Computed values

At the r2SCAN level, Heusler ScPd$_{2}$In [Fm$\bar{3}$m] shows a phonon-limited resistivity at room temperature along the most conductive direction (r2SCAN) of 16.92 micro-ohm cm, a resistivity anisotropy ρ$_{max}$/ρ$_{min}$ (r2SCAN) of 1, a phonon-limited resistivity at 77 K from the Ziman formula (r2SCAN) of 3.62 micro-ohm cm, a temperature coefficient of the phonon-limited resistivity at room temperature in r2SCAN of 0.344 % per K, an electron transport lifetime τ$_{tr}$ at room temperature (Drude model, r2SCAN) of 8.3 fs and a plasma energy ħω_p (r2SCAN) of 5.90 eV.

According to r2SCAN, hexagonal Mo1 P4 V3 [P$\bar{6}$m2] has a phonon-limited resistivity at room temperature along the most conductive direction (r2SCAN) of 27.28 micro-ohm cm, a resistivity anisotropy ρ$_{max}$/ρ$_{min}$ (r2SCAN) of 1.1, a phonon-limited resistivity at 77 K from the Ziman formula (r2SCAN) of 2.02 micro-ohm cm, a phonon-limited (1/ρ)(dρ/dT) at room temperature of 0.43 % per K, an electron transport lifetime τ$_{tr}$ at room temperature (Drude model, r2SCAN) of 22.7 fs and a plasma energy ħω_p (r2SCAN) of 2.72 eV.

At the r2SCAN level, tetragonal Be1 Ru1 Sc2 [P4/mmm] shows a phonon-limited resistivity at room temperature along the most conductive direction (r2SCAN) of 17.06 micro-ohm cm, a resistivity anisotropy ρ$_{max}$/ρ$_{min}$ (r2SCAN) of 1, a phonon-limited resistivity at 77 K from the Ziman formula (r2SCAN) of 2.06 micro-ohm cm, a temperature coefficient of the phonon-limited resistivity at room temperature in r2SCAN of 0.388 % per K, an electron transport lifetime τ$_{tr}$ at room temperature (Drude model, r2SCAN) of 9.3 fs and a plasma energy ħω_p (r2SCAN) of 5.55 eV.

At the r2SCAN level, Li3Ni2Si2 [R-3m] shows a phonon-limited resistivity at room temperature along the most conductive direction (r2SCAN) of 7.09 micro-ohm cm, a resistivity anisotropy ρ$_{max}$/ρ$_{min}$ (r2SCAN) of 2.18, a phonon-limited resistivity at 77 K from the Ziman formula (r2SCAN) of 0.98 micro-ohm cm, a temperature coefficient of the phonon-limited resistivity at room temperature in r2SCAN of 0.40 % per K, an electron transport lifetime τ$_{tr}$ at room temperature (Drude model, r2SCAN) of 17.3 fs and a plasma energy ħω_p (r2SCAN) of 5.71 eV.

According to r2SCAN, tetragonal Al2 Pd5 Y1 [I4/mmm] has a phonon-limited resistivity at room temperature along the most conductive direction (r2SCAN) of 8.03 micro-ohm cm.

At the r2SCAN level, cubic Au1 Li2 Pd1 [Fm$\bar{3}$m] shows a phonon-limited resistivity at room temperature along the most conductive direction (r2SCAN) of 4.15 micro-ohm cm, a resistivity anisotropy ρ$_{max}$/ρ$_{min}$ (r2SCAN) of 1, a phonon-limited resistivity at 77 K from the Ziman formula (r2SCAN) of 0.80 micro-ohm cm, a temperature coefficient of the phonon-limited resistivity at room temperature in r2SCAN of 0.37 % per K, a Drude transport lifetime τ$_{tr}$ at room temperature of 20.7 fs and a plasma energy ħω_p (r2SCAN) of 7.55 eV.

According to r2SCAN, YAlSi [Cmcm] has a phonon-limited resistivity at room temperature along the most conductive direction (r2SCAN) of 11.39 micro-ohm cm, a resistivity anisotropy ρ$_{max}$/ρ$_{min}$ (r2SCAN) of 2.61, a phonon-limited resistivity at 77 K from the Ziman formula (r2SCAN) of 1.64 micro-ohm cm, a temperature coefficient of the phonon-limited resistivity at room temperature in r2SCAN of 0.39 % per K, an electron transport lifetime τ$_{tr}$ at room temperature (Drude model, r2SCAN) of 16.6 fs and a plasma energy ħω_p (r2SCAN) of 4.33 eV.

According to r2SCAN, orthorhombic Cu4 Li1 Pd1 [Cmmm] has a phonon-limited resistivity at room temperature along the most conductive direction (r2SCAN) of 2.88 micro-ohm cm, a resistivity anisotropy ρ$_{max}$/ρ$_{min}$ (r2SCAN) of 1.39, a phonon contribution to the electrical resistivity at 77 K (Ziman formula) of 0.51 micro-ohm cm, a temperature coefficient of the phonon-limited resistivity at room temperature in r2SCAN of 0.37 % per K, an electron transport lifetime τ$_{tr}$ at room temperature (Drude model, r2SCAN) of 33.1 fs and a plasma energy ħω_p (r2SCAN) of 6.54 eV.

At the r2SCAN level, tetragonal Ag1 Ba2 I2 S2 [I4/mmm] shows a phonon-limited resistivity at room temperature along the most conductive direction (r2SCAN) of 31.48 micro-ohm cm.

At the r2SCAN level, C15 YRh$_{2}$ shows a phonon-limited resistivity at room temperature along the most conductive direction (r2SCAN) of 24.65 micro-ohm cm, a resistivity anisotropy ρ$_{max}$/ρ$_{min}$ (r2SCAN) of 1, a phonon-limited resistivity at 77 K from the Ziman formula (r2SCAN) of 4.22 micro-ohm cm, a temperature coefficient of the phonon-limited resistivity at room temperature in r2SCAN of 0.355 % per K, a Drude transport lifetime τ$_{tr}$ at room temperature of 14.4 fs and a plasma energy ħω_p (r2SCAN) of 3.71 eV.

At the r2SCAN level, tetragonal Al2 Ga1 Sc1 [P4/mmm] shows a phonon-limited resistivity at room temperature along the most conductive direction (r2SCAN) of 7.22 micro-ohm cm, a resistivity anisotropy ρ$_{max}$/ρ$_{min}$ (r2SCAN) of 1.12, a phonon contribution to the electrical resistivity at 77 K (Ziman formula) of 0.79 micro-ohm cm, a temperature coefficient of the phonon-limited resistivity at room temperature in r2SCAN of 0.39 % per K, an electron transport lifetime τ$_{tr}$ at room temperature (Drude model, r2SCAN) of 17.3 fs and a plasma energy ħω_p (r2SCAN) of 6.02 eV.

According to r2SCAN, hexagonal Ca1 Si1 Zn1 [P6$_{3}$/mmc] has a phonon-limited resistivity at room temperature along the most conductive direction (r2SCAN) of 67.45 micro-ohm cm, a resistivity anisotropy ρ$_{max}$/ρ$_{min}$ (r2SCAN) of 1.87, a phonon-limited resistivity at 77 K from the Ziman formula (r2SCAN) of 10.66 micro-ohm cm, a temperature coefficient of the phonon-limited resistivity at room temperature in r2SCAN of 0.37 % per K, an electron transport lifetime τ$_{tr}$ at room temperature (Drude model, r2SCAN) of 27.2 fs and a plasma energy ħω_p (r2SCAN) of 1.50 eV.

At the r2SCAN level, La2Al2I [P63/mmc] shows a phonon-limited resistivity at room temperature along the most conductive direction (r2SCAN) of 23.05 micro-ohm cm.

According to r2SCAN, WNiP2 [P63/mmc] has a phonon-limited resistivity at room temperature along the most conductive direction (r2SCAN) of 21.33 micro-ohm cm.

According to r2SCAN, tetragonal H2 Li1 Pt1 [P4/mmm] has a phonon-limited resistivity at room temperature along the most conductive direction (r2SCAN) of 3.16 micro-ohm cm.

According to r2SCAN, orthorhombic zirconium diarsenide (ZrAs$_{2}$) [Pnma] has a phonon-limited resistivity at room temperature along the most conductive direction (r2SCAN) of 41.76 micro-ohm cm, a resistivity anisotropy ρ$_{max}$/ρ$_{min}$ (r2SCAN) of 2.97, a phonon-limited resistivity at 77 K from the Ziman formula (r2SCAN) of 7.49 micro-ohm cm, a temperature coefficient of the phonon-limited resistivity at room temperature in r2SCAN of 0.368 % per K, an electron transport lifetime τ$_{tr}$ at room temperature (Drude model, r2SCAN) of 27.6 fs and a plasma energy ħω_p (r2SCAN) of 1.80 eV.